Relaxed structures from a DFT study of Si on Se's site in Ge4Se3S (P-1)

They can include metastable forms and reference structures, such as a clean host or a free molecule. Learned potentials proposed many of the starting structures, and made any amorphous part.

A periodic cell (Ge72S18Se53Si, charge +2), relaxed in r2SCAN+rVV10:
144
Lattice="7.2487 8.5952 -10.8559 7.1351 8.7137 10.8612 10.3895 -8.62 10.8881" pbc="T T T"
Si 8.532 9.538 -7.652
S 5.534 6.51 -7.131
Ge 7.887 7.061 -6.985
Ge 10.222 10.084 -5.947
Ge 13.449 4.628 -4.071
Ge 7.565 4.658 -4.114
Ge 10.1 7.606 -4.114
Se 10.106 5.051 -3.835
S 12.476 7.978 -3.765
Se 4.711 2.169 -1.581
Se 10.577 2.179 -1.608
Se 7.135 5.084 -1.614
Se 13.021 5.071 -1.578
Se 9.551 7.929 -1.624
Se 11.981 10.848 -1.568
Ge 2.206 1.805 -1.445
Ge 8.055 1.844 -1.409
Ge 13.835 1.829 -1.381
Ge 7.005 7.626 -1.437
Ge 12.904 7.618 -1.39
Ge 11.779 13.393 -1.389
Ge 4.623 4.722 -1.332
Ge 10.501 4.717 -1.327
Ge 9.517 10.423 -1.238
Ge 17.473 0.985 0.508
Ge 11.907 1.051 1.364
Ge 10.874 6.815 1.364
Ge 16.726 6.769 1.4
Ge 15.671 12.503 1.371
Se 15.19 0.663 1.541
Ge 5.849 1.085 1.543
Ge 8.507 3.906 1.459
Ge 14.397 3.947 1.514
Ge 13.298 9.693 1.467
Se 15.567 15.029 1.524
Se 8.358 6.456 1.622
Se 13.153 12.237 1.649
Se 3.197 0.642 1.722
Se 9.385 0.687 1.67
Se 5.948 3.594 1.709
Se 11.877 3.586 1.664
Se 14.21 6.482 1.674
Se 16.672 9.291 1.69
Se 10.773 9.351 1.654
Se 17.995 2.947 2.268
S 4.108 -2.236 3.81
S 10.029 -2.228 3.845
S 8.944 3.56 3.827
S 7.88 9.345 3.814
S 13.727 9.355 3.844
Se 12.396 0.691 3.869
S 14.736 3.571 3.903
Se 5.437 6.535 3.879
Se 11.265 6.488 3.875
Se 17.138 6.485 3.907
Se 10.211 12.287 3.873
Se 16.063 12.252 3.869
Se 6.399 0.721 3.966
S 3.217 3.727 4.04
Ge 14.914 1.129 4.088
Ge 7.962 6.921 4.114
Ge 10.269 9.731 4.146
Ge 12.748 12.761 4.123
Ge 6.485 -1.857 4.162
Ge 12.421 -1.87 4.153
Ge 8.956 1.133 4.166
Ge 11.335 3.935 4.167
Ge 5.592 4.018 4.238
Ge 13.779 6.932 4.168
Ge 19.683 6.883 4.183
Ge 16.112 9.708 4.185
Ge 16.978 4.067 4.682
Ge 7.658 4.719 6.722
Ge 13.431 4.732 6.735
Ge 9.951 7.535 6.701
Ge 15.799 7.615 6.734
Ge 12.071 -3.979 6.816
Ge 8.709 -1.033 6.755
Ge 14.553 -1.029 6.767
Ge 11.028 1.746 6.761
Ge 5.226 1.806 6.784
Ge 16.802 1.77 6.82
Ge 19.343 4.864 6.79
Ge 21.652 7.582 6.771
Ge 18.261 10.544 6.763
Ge 12.374 10.552 6.768
Se 13.569 2.182 7.023
S 15.842 5.142 7.033
Se 12.456 7.994 7.018
Se 18.317 7.99 7.048
Se 8.738 -3.59 7.06
Se 14.603 -3.573 7.057
S 11.095 -0.678 7.095
S 16.959 -0.63 7.062
Se 7.767 2.185 7.061
Se 19.332 2.274 7.082
S 10.026 5.114 7.077
S 21.721 5.162 7.124
S 14.757 10.944 7.09
S 20.646 10.913 7.111
Se 7.062 5.089 9.222
Se 12.977 5.099 9.235
Se 9.503 7.98 9.2
Se 15.361 8.013 9.234
Se 9.158 -6.386 9.267
Se 11.654 -3.568 9.327
Se 8.192 -0.7 9.261
Se 14.05 -0.682 9.261
Se 10.647 2.203 9.266
Se 16.459 2.239 9.285
Se 18.812 5.104 9.266
Se 21.217 8.017 9.265
Ge 16.295 4.773 9.438
Ge 7.022 7.587 9.429
Ge 11.528 -1.006 9.473
Ge 13.932 1.857 9.537
Ge 10.464 4.749 9.453
Ge 12.852 7.635 9.522
Ge 9.133 -3.81 9.561
Ge 8.15 1.834 9.575
Ge 18.704 7.643 9.559
Ge 14.284 4.001 12.246
Ge 15.365 -1.803 12.263
Ge 11.95 1.049 12.32
Ge 17.807 1.066 12.34
Ge 20.167 3.962 12.268
Ge 22.533 6.833 12.259
Ge 10.794 6.852 12.301
Ge 16.695 6.858 12.341
Se 15.278 0.736 12.524
Se 11.775 3.602 12.509
Se 17.656 3.608 12.53
Se 14.177 6.538 12.536
Se 20.036 6.49 12.518
Ge 13.16 -4.797 12.55
Se 12.846 -2.239 12.567
S 12.376 0.712 14.693
Se 14.691 3.657 14.745
Ge 14.759 1.103 15.009
Ge 11.341 4.062 15
Ge 17.218 4.061 15.013
Ge 16.942 1.897 17.584
Se 16.949 -0.632 17.876
S 19.288 2.287 17.948

A periodic cell (Ge72S18Se53Si, charge +4), relaxed in r2SCAN+rVV10:
144
Lattice="7.2487 8.5952 -10.8559 7.1351 8.7137 10.8612 10.3895 -8.62 10.8881" pbc="T T T"
S 5.61 6.29 -7.009
Ge 7.944 6.367 -6.742
Si 8.654 8.597 -5.345
Ge 7.515 4.63 -4.079
Ge 12.314 10.456 -4.083
Se 4.225 4.992 -3.875
Se 10.096 5.027 -3.802
Ge 10.167 7.443 -3.788
S 12.393 7.979 -3.772
Se 10.6 2.125 -1.63
Se 4.701 2.183 -1.606
Se 13.052 5.031 -1.588
Se 7.109 5.11 -1.618
Se 11.865 10.889 -1.627
Ge 2.196 1.818 -1.466
Se 9.519 7.939 -1.51
Ge 8.065 1.84 -1.415
Ge 13.859 1.807 -1.352
Ge 6.976 7.635 -1.446
Ge 11.727 13.448 -1.427
Ge 4.583 4.736 -1.34
Ge 12.936 7.56 -1.321
Ge 9.382 10.503 -1.339
Ge 10.56 4.63 -1.236
Ge 17.569 1.238 0.642
Ge 5.972 1.108 1.291
Ge 15.596 12.655 1.316
Ge 11.885 1.065 1.364
Ge 8.5 3.921 1.441
Ge 14.351 3.922 1.439
Ge 10.88 6.808 1.401
Ge 16.719 6.854 1.358
Ge 13.288 9.664 1.439
Se 5.956 3.633 1.616
Se 8.363 6.466 1.624
Se 14.217 6.469 1.637
Se 10.762 9.342 1.638
Se 13.109 12.216 1.611
Se 15.315 0.643 1.673
Se 3.432 0.681 1.658
Se 9.367 0.708 1.696
Se 11.818 3.594 1.652
Se 17.742 3.581 1.663
Se 16.609 9.398 1.697
Se 15.547 15.232 1.686
S 4.138 -2.228 3.813
Se 6.306 0.755 3.848
S 3.141 3.481 3.833
S 8.903 3.598 3.829
S 14.759 3.596 3.815
Se 5.394 6.521 3.848
S 7.832 9.346 3.798
S 13.706 9.326 3.822
S 10.034 -2.22 3.857
Se 12.349 0.723 3.868
Se 11.263 6.487 3.894
Se 17.135 6.476 3.862
Se 10.16 12.238 3.851
Se 16.001 12.372 3.859
Ge 6.503 -1.821 4.14
Ge 3.473 1.159 4.099
Ge 17.14 3.922 4.138
Ge 5.533 3.995 4.116
Ge 7.919 6.924 4.11
Ge 13.787 6.889 4.146
Ge 10.218 9.688 4.126
Ge 12.678 12.535 4.111
Ge 12.406 -1.824 4.177
Ge 8.911 1.209 4.183
Ge 14.859 1.188 4.16
Ge 11.306 3.944 4.159
Ge 16.047 9.73 4.169
Ge 14.565 -1.14 6.562
Ge 12.062 -4.01 6.74
Ge 8.693 -1.055 6.711
Ge 10.961 1.766 6.727
Ge 7.571 4.785 6.737
Ge 13.423 4.775 6.744
Ge 19.389 4.858 6.657
Ge 9.923 7.548 6.725
Ge 15.798 7.569 6.746
Ge 12.353 10.52 6.749
Ge 18.31 10.482 6.735
Ge 6.237 -4.012 6.761
Ge 16.694 1.959 6.835
S 17.097 -0.508 6.973
Se 19.273 2.13 6.976
Se 7.571 2.217 7.018
Se 13.487 2.209 6.989
Se 18.338 7.929 7.039
Se 12.447 7.976 7.019
Se 8.753 -3.6 7.065
S 11.068 -0.657 7.053
S 9.957 5.119 7.063
S 15.825 5.14 7.061
S 21.727 5.176 7.07
S 20.681 10.878 7.122
S 14.742 10.951 7.077
Se 14.117 -0.698 9.082
Se 11.683 -3.554 9.242
Se 8.171 -0.669 9.217
Se 10.523 2.218 9.218
Se 18.821 5.036 9.166
Se 7.024 5.124 9.242
Se 12.925 5.086 9.238
Se 9.488 7.993 9.233
Se 15.358 8.024 9.241
Se 9.169 -6.39 9.293
Se 16.371 2.261 9.305
Se 21.242 7.99 9.285
Ge 11.595 -1.013 9.41
Ge 10.394 4.764 9.427
Ge 16.267 4.819 9.434
Ge 13.868 1.817 9.492
Ge 8.033 1.858 9.524
Ge 6.982 7.643 9.475
Ge 12.845 7.625 9.516
Ge 9.166 -3.815 9.58
Ge 18.74 7.57 9.552
Ge 15.377 -1.774 12.244
Ge 20.149 3.978 12.249
Ge 13.026 -4.742 12.321
Ge 11.903 1.08 12.323
Ge 17.77 1.096 12.326
Ge 14.272 4.007 12.252
Ge 22.642 6.824 12.339
Ge 10.845 6.852 12.308
Ge 16.711 6.881 12.349
Se 12.881 -2.199 12.524
Se 15.244 0.765 12.509
Se 11.752 3.623 12.502
Se 17.632 3.643 12.512
Se 14.187 6.548 12.528
Se 20.12 6.502 12.566
S 12.355 0.706 14.695
Se 14.67 3.667 14.752
Ge 12.416 -1.71 15
Ge 14.743 1.103 14.998
Ge 11.328 4.072 14.98
Ge 17.209 4.062 15.001
Ge 14.412 -0.973 17.631
Ge 16.929 1.893 17.593
Se 16.952 -0.628 17.889
S 19.28 2.275 17.932

A periodic cell (Ge72S18Se53Si, charge +3, atomic moments summing to 0.6 μB), relaxed in r2SCAN+rVV10:
144
Lattice="7.2487 8.5952 -10.8559 7.1351 8.7137 10.8612 10.3895 -8.62 10.8881" pbc="T T T"
S 5.545 6.382 -6.988
Ge 7.886 6.512 -6.624
Si 8.918 8.838 -5.565
Ge 7.488 4.661 -4.09
Ge 12.35 10.456 -4.095
Ge 10.153 7.52 -3.874
Se 10.066 5.09 -3.845
S 12.405 7.994 -3.773
Se 10.593 2.167 -1.654
Se 4.706 2.175 -1.594
Se 7.087 5.104 -1.607
Se 13.026 5.051 -1.6
Se 9.464 7.944 -1.581
Se 11.864 10.886 -1.627
Ge 2.201 1.828 -1.455
Ge 13.854 1.805 -1.357
Ge 8.062 1.86 -1.423
Ge 6.883 7.63 -1.394
Ge 9.38 10.475 -1.36
Ge 11.721 13.441 -1.427
Ge 4.575 4.716 -1.317
Ge 10.531 4.678 -1.281
Ge 12.896 7.583 -1.334
Ge 17.588 1.242 0.636
Ge 6.049 1.09 1.334
Ge 11.97 1.055 1.359
Ge 10.871 6.816 1.398
Ge 16.717 6.843 1.366
Ge 15.603 12.717 1.372
Ge 8.505 3.916 1.458
Ge 14.361 3.931 1.451
Ge 13.286 9.705 1.455
Se 9.462 0.687 1.64
Se 11.841 3.589 1.645
Se 8.358 6.464 1.635
Se 14.211 6.477 1.648
Se 10.758 9.356 1.629
Se 13.112 12.261 1.641
Se 3.511 0.712 1.709
Se 15.334 0.658 1.663
Se 5.971 3.619 1.662
Se 17.741 3.58 1.666
Se 16.614 9.383 1.69
Se 15.537 15.284 1.762
S 4.166 -2.195 3.846
S 10.031 -2.212 3.845
S 8.945 3.566 3.826
S 14.775 3.581 3.825
S 13.699 9.35 3.826
S 7.838 9.353 3.811
Se 6.515 0.71 3.85
Se 12.389 0.714 3.87
S 3.099 3.571 3.859
Se 11.258 6.494 3.891
Se 17.129 6.462 3.872
Se 10.157 12.256 3.861
Se 16.025 12.327 3.878
Ge 6.575 -1.846 4.128
Ge 9.048 1.144 4.125
Ge 3.606 1.281 4.127
Ge 11.327 3.94 4.148
Ge 17.151 3.907 4.146
Ge 7.923 6.931 4.118
Ge 10.228 9.704 4.119
Ge 12.673 12.629 4.137
Ge 18.578 12.684 4.148
Ge 12.422 -1.847 4.16
Ge 14.897 1.167 4.156
Ge 5.499 4.023 4.152
Ge 13.778 6.918 4.152
Ge 19.647 6.897 4.164
Ge 16.065 9.741 4.163
Ge 19.387 4.854 6.624
Ge 8.687 -1.036 6.722
Ge 10.967 1.774 6.746
Ge 7.584 4.793 6.738
Ge 13.434 4.768 6.749
Ge 9.921 7.561 6.736
Ge 15.787 7.57 6.745
Ge 18.306 10.491 6.721
Ge 6.23 -4.001 6.754
Ge 12.053 -3.98 6.779
Ge 14.451 -1.039 6.783
Ge 12.35 10.542 6.756
Ge 16.602 1.827 6.86
Se 19.197 2.096 6.933
Se 7.603 2.229 7.027
Se 13.495 2.206 7.033
Se 18.33 7.938 7.04
Se 12.442 7.991 7.02
Se 8.741 -3.588 7.071
Se 14.574 -3.578 7.065
S 11.053 -0.645 7.089
S 16.824 -0.591 7.136
S 9.965 5.134 7.07
S 15.827 5.14 7.067
S 21.724 5.175 7.065
S 20.678 10.885 7.116
S 14.735 10.967 7.072
Se 18.825 5.027 9.141
Se 8.132 -0.656 9.226
Se 10.523 2.242 9.238
Se 7.018 5.127 9.242
Se 12.927 5.109 9.241
Se 9.486 8.007 9.242
Se 15.356 8.04 9.238
Se 9.167 -6.391 9.294
Se 11.637 -3.53 9.276
Se 13.983 -0.661 9.277
Se 16.364 2.266 9.334
Se 21.245 7.988 9.276
Ge 10.395 4.79 9.443
Ge 16.276 4.818 9.432
Ge 11.469 -0.985 9.477
Ge 8.025 1.879 9.54
Ge 6.982 7.644 9.486
Ge 12.847 7.649 9.522
Ge 18.747 7.558 9.549
Ge 9.133 -3.817 9.589
Ge 13.845 1.88 9.557
Ge 14.266 4.002 12.241
Ge 13.016 -4.715 12.34
Ge 15.364 -1.765 12.252
Ge 11.896 1.099 12.331
Ge 17.774 1.097 12.338
Ge 20.149 3.983 12.255
Ge 16.74 6.852 12.329
Ge 22.655 6.835 12.359
Ge 10.831 6.879 12.361
Se 15.25 0.77 12.531
Se 11.749 3.64 12.518
Se 17.631 3.643 12.521
Se 14.204 6.54 12.509
Se 20.115 6.511 12.534
Se 12.866 -2.175 12.55
Se 15.785 -2.078 14.749
S 12.344 0.721 14.705
Se 14.672 3.668 14.746
Ge 14.734 1.112 15.014
Ge 17.208 4.073 15.009
Ge 14.42 -0.973 17.623
Ge 16.937 1.906 17.6
Se 16.961 -0.618 17.897
S 19.284 2.293 17.946

A periodic cell (Ge32S8Se23Si), relaxed in r2SCAN+rVV10 with forces of up to 0.15 eV/Å left:
64
Lattice="-11.7588 0.0165 -0.0215 3.5389 -2.9523 -10.8487 -3.7098 -11.5476 0.0072" pbc="T T T"
Ge -3.495 -10.575 -9.511
Ge -1.062 -7.738 -9.471
Ge -6.98 -7.498 -9.462
Se -2.502 -13.855 -9.445
Ge -5.974 -13.441 -9.423
Se -0.062 -10.919 -9.439
Ge -9.263 -10.535 -9.431
Ge 1.373 -4.883 -9.438
Ge -4.627 -4.689 -9.373
Ge -11.772 -13.427 -9.343
Se -5.998 -10.904 -9.159
Se -3.574 -8.06 -9.216
Se -9.469 -7.981 -9.231
Se -1.154 -5.205 -9.24
Se -8.454 -13.743 -9.022
Se -7.101 -5.003 -9.008
S -2.903 -11.044 -7.155
Ge -2.758 -13.432 -6.996
S -8.952 -10.775 -7.021
Ge -12.282 -10.743 -7.016
Se -0.632 -8.101 -6.981
Se -6.535 -7.933 -6.983
S -4.055 -5.157 -7.035
S -10.095 -5.088 -7.044
Se -1.655 -2.262 -6.981
Si -7.888 -2 -6.907
Ge -6.548 -10.456 -6.666
Ge -4.004 -7.559 -6.706
Ge -9.926 -7.523 -6.717
Ge -1.66 -4.803 -6.736
Ge -9.118 -13.138 -6.449
Ge -7.813 -4.498 -6.434
Ge -3.034 -1.201 -4.259
Ge -4.262 -9.803 -4.218
Ge -1.991 -6.996 -4.169
Ge -7.92 -6.896 -4.187
Ge -5.422 -3.95 -4.183
Ge -8.896 -1.241 -4.184
Ge -10.255 -9.678 -4.109
Ge 0.41 -3.983 -4.089
Se -4.186 -12.337 -3.875
Se -5.396 -6.481 -3.899
Se -10.151 -12.249 -3.808
S -1.9 -9.41 -3.79
S -7.871 -9.342 -3.843
Se -11.254 -6.508 -3.822
S -8.929 -3.612 -3.772
S -3.026 -3.595 -3.844
Se -4.873 -9.374 -1.765
Se -2.461 -6.465 -1.679
Se -5.936 -3.595 -1.668
Se -9.379 -0.702 -1.668
Se -3.492 -0.699 -1.706
Se -10.742 -9.353 -1.602
Se -8.325 -6.464 -1.622
Se -11.833 -3.58 -1.621
Ge -7.378 -9.715 -1.488
Ge -2.607 -3.928 -1.451
Ge -13.266 -9.719 -1.419
Ge -4.965 -6.852 -1.41
Ge -8.442 -3.943 -1.371
Ge -0.119 -1.048 -1.356
Ge -10.826 -6.822 -1.304
Ge -5.963 -1.075 -1.298

A periodic cell (Ge32S8Se23Si, charge -1, atomic moments summing to 0.6 μB), relaxed in r2SCAN+rVV10:
64
Lattice="-11.7588 0.0165 -0.0215 3.5389 -2.9523 -10.8487 -3.7098 -11.5476 0.0072" pbc="T T T"
Ge -3.415 -10.628 -9.455
Ge -9.253 -10.546 -9.461
Ge -1.048 -7.744 -9.473
Ge -6.948 -7.561 -9.493
Ge 1.352 -4.873 -9.467
Se -2.501 -13.868 -9.404
Ge -11.741 -13.46 -9.416
Ge -5.907 -13.494 -9.421
Se -0.033 -10.926 -9.393
Ge -4.595 -4.739 -9.402
Se -5.925 -10.953 -9.174
Se -3.55 -8.107 -9.204
Se -9.436 -8 -9.246
Se -1.17 -5.208 -9.241
Se -8.406 -13.79 -9.079
Se -7.078 -5.066 -9.071
S -2.851 -11.077 -7.105
S -8.901 -10.832 -7.062
S -10.06 -5.114 -7.083
Se -0.611 -8.1 -6.996
Se -6.515 -7.985 -7.005
S -4.056 -5.181 -7.05
Se -1.634 -2.287 -6.981
Si -7.775 -2.074 -6.979
Ge -12.222 -10.784 -6.945
Ge 1.018 -1.927 -6.933
Ge -6.515 -10.516 -6.7
Ge -3.993 -7.581 -6.705
Ge -9.912 -7.528 -6.74
Ge -1.654 -4.813 -6.74
Ge -9.032 -13.229 -6.551
Ge -7.732 -4.546 -6.539
Ge -8.929 -1.222 -4.305
Ge -4.299 -9.797 -4.183
Ge -2.009 -6.99 -4.166
Ge -7.91 -6.92 -4.226
Ge -5.426 -3.965 -4.205
Ge -3.085 -1.178 -4.242
Ge -10.244 -9.72 -4.139
Ge 0.412 -3.978 -4.118
Se -5.392 -6.5 -3.888
Se -10.167 -12.272 -3.84
Se -4.257 -12.315 -3.831
S -7.858 -9.364 -3.842
S -1.936 -9.391 -3.772
Se -11.265 -6.506 -3.841
S -8.939 -3.604 -3.83
S -3.044 -3.583 -3.837
Se -4.887 -9.366 -1.726
Se -8.332 -6.453 -1.664
Se -2.468 -6.458 -1.676
Se -5.966 -3.594 -1.692
Se -9.406 -0.697 -1.697
Se -3.554 -0.696 -1.686
Se -10.735 -9.364 -1.634
Se -11.841 -3.586 -1.645
Ge -7.405 -9.713 -1.476
Ge -2.61 -3.924 -1.451
Ge -13.261 -9.738 -1.403
Ge -4.971 -6.845 -1.385
Ge -8.474 -3.925 -1.438
Ge -10.82 -6.836 -1.331
Ge -6.034 -1.072 -1.323
Ge -0.121 -1.051 -1.317

A periodic cell (Ge72S18Se53Si, charge -1, atomic moments summing to 0.5 μB), relaxed in r2SCAN+rVV10:
144
Lattice="7.2487 8.5952 -10.8559 7.1351 8.7137 10.8612 10.3895 -8.62 10.8881" pbc="T T T"
S 5.398 6.414 -7.053
Ge 7.747 6.971 -6.565
Ge 10.146 9.824 -6.563
Ge 7.55 4.636 -4.152
Ge 10.028 7.59 -4.178
Se 10.073 5.042 -3.852
S 12.41 7.973 -3.811
Se 9.505 7.936 -1.665
Se 4.702 2.165 -1.618
Se 10.577 2.169 -1.627
Se 7.12 5.075 -1.623
Se 12.977 5.087 -1.625
Se 11.923 10.845 -1.629
Ge 2.168 1.843 -1.393
Ge 8.048 1.834 -1.421
Ge 13.924 1.847 -1.437
Ge 10.469 4.706 -1.352
Ge 6.986 7.607 -1.415
Ge 12.842 7.632 -1.441
Ge 11.775 13.377 -1.417
Ge 4.62 4.705 -1.339
Ge 9.429 10.461 -1.329
Ge 6.002 1.041 1.426
Ge 11.959 1.008 1.427
Ge 14.406 3.879 1.448
Ge 10.875 6.805 1.374
Ge 16.784 6.799 1.434
Ge 15.655 12.668 1.413
Se 15.276 0.648 1.508
Ge 17.776 1.062 1.501
Se 17.741 3.602 1.525
Ge 8.498 3.892 1.461
Ge 13.301 9.697 1.452
Se 8.365 6.437 1.639
Se 9.438 0.664 1.654
Se 5.965 3.585 1.683
Se 11.883 3.552 1.684
Se 14.266 6.412 1.666
Se 10.771 9.344 1.655
Se 16.648 9.348 1.672
Se 13.145 12.235 1.654
Se 3.51 0.713 1.773
Se 15.514 15.186 1.795
S 4.134 -2.215 3.846
S 10.007 -2.232 3.813
S 14.934 3.433 3.796
S 8.949 3.538 3.824
S 3.016 3.65 3.812
S 7.854 9.322 3.793
S 13.744 9.311 3.814
Se 10.168 12.246 3.849
Se 6.484 0.713 3.908
Se 12.404 0.675 3.901
Si 18.091 0.824 3.913
Se 17.182 6.415 3.905
Se 5.395 6.509 3.856
Se 11.281 6.471 3.87
Se 16.065 12.239 3.887
Ge 15.08 1.029 3.982
Ge 17.319 3.698 3.996
Ge 12.403 -1.854 4.145
Ge 9.012 1.101 4.142
Ge 7.917 6.898 4.126
Ge 13.807 6.89 4.144
Ge 10.235 9.697 4.137
Ge 12.68 12.719 4.135
Ge 18.582 12.669 4.147
Ge 6.509 -1.841 4.165
Ge 11.328 3.916 4.159
Ge 5.392 3.959 4.156
Ge 16.136 9.689 4.152
Ge 6.172 -3.961 6.738
Ge 8.659 -0.99 6.741
Ge 16.91 1.74 6.685
Ge 5.106 1.801 6.688
Ge 11.003 1.799 6.748
Ge 13.483 4.74 6.745
Ge 7.583 4.769 6.746
Ge 18.227 10.532 6.747
Ge 12.068 -3.993 6.759
Ge 14.529 -1.023 6.753
Ge 19.337 4.771 6.756
Ge 15.778 7.549 6.758
Ge 9.895 7.579 6.772
Ge 12.375 10.533 6.752
Se 14.588 -3.573 7.05
Se 8.697 -3.547 7.008
Se 7.649 2.225 7.025
Se 13.53 2.193 7.028
Se 12.419 7.98 7.035
Se 18.295 7.978 7.04
S 16.924 -0.666 7.099
S 11.045 -0.623 7.082
Se 19.404 2.205 7.057
S 15.855 5.125 7.088
S 21.718 5.136 7.102
S 9.965 5.153 7.083
S 14.752 10.896 7.079
S 20.61 10.92 7.063
Se 9.196 -6.425 9.193
Se 11.616 -3.524 9.238
Se 8.125 -0.653 9.225
Se 14.014 -0.672 9.235
Se 10.557 2.246 9.246
Se 16.439 2.224 9.215
Se 7.052 5.122 9.236
Se 12.933 5.099 9.229
Se 18.809 5.1 9.239
Se 21.208 8.017 9.243
Se 9.458 8.02 9.269
Se 15.337 8.004 9.255
Ge 11.482 -0.986 9.449
Ge 9.102 -3.894 9.501
Ge 8.045 1.886 9.521
Ge 13.939 1.869 9.519
Ge 10.407 4.783 9.452
Ge 16.283 4.751 9.451
Ge 12.833 7.635 9.534
Ge 18.707 7.637 9.537
Ge 6.949 7.664 9.543
Ge 15.376 -1.779 12.245
Ge 14.268 4.006 12.232
Ge 20.151 3.965 12.238
Ge 13.048 -4.683 12.316
Ge 11.919 1.097 12.311
Ge 17.794 1.066 12.312
Ge 16.698 6.841 12.314
Ge 22.582 6.799 12.315
Ge 10.767 6.916 12.357
Se 12.873 -2.14 12.492
Se 15.272 0.756 12.526
Se 11.768 3.634 12.508
Se 17.645 3.599 12.504
Se 14.168 6.534 12.536
Se 20.048 6.498 12.511
S 12.356 0.73 14.675
Se 14.687 3.653 14.726
Ge 12.416 -1.713 14.994
Ge 14.731 1.102 15.014
Ge 17.211 4.061 14.997
Ge 14.415 -1.036 17.615
Ge 16.889 1.914 17.586
Se 16.936 -0.63 17.917
S 19.262 2.298 17.973

A periodic cell (Ge72S18Se53Si, charge -1, atomic moments summing to 0.5 μB), relaxed in r2SCAN+rVV10:
144
Lattice="7.2487 8.5952 -10.8559 7.1351 8.7137 10.8612 10.3895 -8.62 10.8881" pbc="T T T"
S 5.404 6.413 -7.053
Ge 7.752 6.975 -6.569
Ge 10.149 9.821 -6.57
Ge 7.558 4.635 -4.158
Ge 10.033 7.588 -4.181
Se 10.079 5.04 -3.851
S 12.414 7.97 -3.81
Se 9.506 7.937 -1.669
Se 4.708 2.168 -1.617
Se 10.583 2.171 -1.625
Se 7.124 5.08 -1.63
Se 12.981 5.085 -1.623
Se 11.919 10.841 -1.631
Ge 2.174 1.842 -1.392
Ge 8.054 1.839 -1.419
Ge 13.931 1.845 -1.434
Ge 10.473 4.707 -1.351
Ge 6.988 7.609 -1.417
Ge 12.842 7.629 -1.439
Ge 11.778 13.373 -1.415
Ge 4.626 4.708 -1.339
Ge 9.425 10.461 -1.334
Ge 6.016 1.039 1.426
Ge 11.969 1.005 1.435
Ge 10.882 6.804 1.377
Ge 16.789 6.794 1.44
Ge 15.663 12.658 1.416
Se 15.284 0.643 1.512
Ge 17.786 1.053 1.451
Se 17.75 3.595 1.526
Ge 8.505 3.893 1.462
Ge 14.415 3.872 1.454
Ge 13.308 9.692 1.456
Se 8.372 6.437 1.64
Se 9.447 0.665 1.658
Se 11.891 3.549 1.689
Se 5.974 3.583 1.684
Se 14.271 6.405 1.671
Se 10.778 9.342 1.658
Se 16.652 9.345 1.675
Se 13.151 12.229 1.657
Se 3.524 0.708 1.774
Se 15.523 15.177 1.799
S 4.138 -2.218 3.849
S 10.014 -2.232 3.815
S 14.947 3.423 3.803
S 8.955 3.537 3.825
S 3.021 3.647 3.809
S 7.862 9.32 3.798
S 13.749 9.307 3.817
Se 6.492 0.71 3.909
Se 12.419 0.671 3.907
Si 18.105 0.817 3.864
Se 17.19 6.403 3.909
Se 5.402 6.505 3.858
Se 11.288 6.47 3.873
Se 10.175 12.245 3.852
Se 16.071 12.235 3.892
Ge 15.114 1.024 3.99
Ge 17.332 3.669 4.001
Ge 12.411 -1.855 4.147
Ge 9.02 1.1 4.145
Ge 7.924 6.896 4.128
Ge 13.815 6.885 4.149
Ge 10.244 9.697 4.139
Ge 12.687 12.72 4.138
Ge 6.515 -1.843 4.168
Ge 11.334 3.913 4.162
Ge 5.397 3.954 4.158
Ge 16.142 9.684 4.156
Ge 18.588 12.666 4.154
Ge 6.177 -3.964 6.741
Ge 8.66 -0.993 6.744
Ge 5.107 1.798 6.688
Ge 16.872 1.774 6.744
Ge 7.587 4.768 6.748
Ge 18.233 10.532 6.749
Ge 12.073 -3.995 6.76
Ge 14.524 -1.016 6.76
Ge 11.001 1.794 6.757
Ge 13.483 4.741 6.754
Ge 19.336 4.772 6.759
Ge 15.786 7.55 6.763
Ge 9.9 7.577 6.775
Ge 12.38 10.535 6.754
Se 8.701 -3.548 7.012
Se 7.65 2.223 7.026
Se 13.529 2.194 7.037
Se 12.425 7.982 7.039
Se 18.301 7.979 7.044
Se 14.591 -3.569 7.052
S 11.045 -0.627 7.089
S 16.914 -0.642 7.102
Se 19.383 2.206 7.055
S 15.857 5.124 7.095
S 21.719 5.134 7.104
S 9.968 5.15 7.086
S 14.758 10.896 7.079
S 20.616 10.917 7.066
Se 9.201 -6.426 9.191
Se 11.619 -3.528 9.24
Se 8.124 -0.656 9.227
Se 14.011 -0.672 9.242
Se 7.055 5.12 9.238
Se 12.936 5.101 9.238
Se 18.812 5.102 9.245
Se 21.214 8.015 9.245
Se 10.554 2.244 9.253
Se 16.434 2.227 9.25
Se 9.464 8.019 9.272
Se 15.342 8.009 9.258
Ge 9.106 -3.897 9.505
Ge 11.481 -0.992 9.457
Ge 8.041 1.883 9.523
Ge 13.926 1.868 9.531
Ge 10.409 4.782 9.456
Ge 16.285 4.764 9.459
Ge 12.838 7.639 9.539
Ge 18.713 7.639 9.542
Ge 6.956 7.663 9.546
Ge 15.386 -1.78 12.245
Ge 14.274 4.002 12.237
Ge 20.157 3.963 12.24
Ge 13.054 -4.685 12.313
Ge 11.923 1.092 12.317
Ge 17.805 1.062 12.317
Ge 16.704 6.842 12.317
Ge 22.587 6.796 12.315
Ge 10.775 6.91 12.36
Se 12.883 -2.141 12.496
Se 15.281 0.753 12.529
Se 11.774 3.63 12.515
Se 17.652 3.595 12.508
Se 14.174 6.532 12.54
Se 20.053 6.495 12.514
S 12.363 0.727 14.679
Se 14.692 3.652 14.73
Ge 12.422 -1.718 14.997
Ge 14.738 1.1 15.015
Ge 17.216 4.063 15
Ge 14.42 -1.038 17.617
Ge 16.896 1.911 17.585
Se 16.943 -0.633 17.919
S 19.268 2.296 17.974
